{"compound": "KNaOsO4", "space_group": "I-4, #82", "method": "WC", "energy of formation [eV/atom]": -1.43}
{"compound": "TiGe2", "space_group": "I4/mmm, #139", "system": "on the lattice of MoGe2", "method": "PET-OMat-S (machine-learned potential)", "lowest optical phonon at the zone centre (negative if imaginary) [cm⁻¹]": 137.5}
{"compound": "CsAuZnSe2", "space_group": "Cmme", "method": "PET-MAD-S 1.6 (machine-learned potential)", "energy of formation [eV/atom]": -0.89}
{"compound": "Sr2Cu2Zn", "space_group": "Immm", "method": "HSE06", "density of states within about 0.2 eV of the Fermi level [states/eV per atom]": 0.457}
{"compound": "HfZr3Ru4Sb4", "space_group": "P-43m, #215", "method": "r2SCAN", "energy of formation [eV/atom]": -0.65}
{"compound": "FeCo2AlC", "space_group": "P4/mmm, #123", "system": "+2% biaxial strain in the (100) plane", "method": "HSE06", "volume [Å³/atom]": 11.1}
{"compound": "ZrMo", "space_group": "P4/nmm, #129", "method": "HSE06", "energy of formation [eV/atom]": 0.04}
{"compound": "WHfO4", "space_group": "Imm2, #44", "method": "PBEsol", "remark": "without LO-TO splitting", "top optical phonon [cm-1]": 863}